## Cs₃RbBr₂I₂ (R3̄m), Se incorporated on the I sublattice, 1 out of 8
DFT (PBEsol) results
remark: doubtful
largest spin moment on one atom: 0.782 μB